Compound & Case & Functional & Remark & Segregation energy from the film's middle (negative if favorable) [eV per Sr] \\
\hline
vacuum-separated ZrO$_{2}$ (101) slab containing 6 cation planes and constructed from the tetragonal structure (space group P42/nmc) & indexed with a = 3.6 Å, b = 3.6 Å, c = 5.2 Å, no adsorbates, Sr-doped in the second cation layer, 1 Sr on Zr sites and 1 O vacancy per 45 Å² cell & PBEsol on r²SCAN+rVV10 geometries & the same calculation in r2SCAN+rVV10 missed its lab check; the doped film is only metastable with the dopants in the middle & -0.742 \\
a free-standing (100) film of 6 cation layers cut from polar orthorhombic (Pca21) Hf0.5Zr0.5O2 & polar axis c, Hf and Zr in alternate planes, 1×2 cell, bare, doped with 1 Sr for Hf and 1 O vacancy per 51 Å² cell, dopants in the second cation layer at the face with the lower vacuum level before doping & r²SCAN on r²SCAN+rVV10 geometries & the same calculation in r2SCAN+rVV10 missed its lab check; includes a lasting rearrangement of the host & -0.639 \\